First-principles data

Phosphorus at the hafnium position in baddeleyite-type HfO2 (net spin 0 μB at charge +1 and 1 μB at charge 0, in a metastable form at charge +1) was studied in HSE06 + one-dimensional multiphonon theory (remark: one charge is never the lowest (negative U); the carrier changes its orbital on the way; one vibration describes it poorly; from an extrapolated curve; other routes probably dominate; such values missed their lab check badly, and real capture can be far faster), where its direct NMP electron capture cross section, 300 K, charge state +1 equals 3.1e-16 cm², its direct NMP electron capture cross section, 150 K, charge state +1 equals 5.7e-17 cm², its direct NMP electron capture cross section, 450 K, charge state +1 equals 1e-15 cm², its electron capture coefficient Cn at 300 K by direct multiphonon capture, initial charge state +1 equals 2.9e-09 cm³/s and its Ea of the electron capture cross section around 300 K, defect initially in charge state +1 equals 0.08 eV.